First-principles data

## KLaO2 in R-3m, on the lattice of KGdO2
r²SCAN results
remark: without LO-TO splitting
highest Γ-point phonon frequency: 473 cm^-1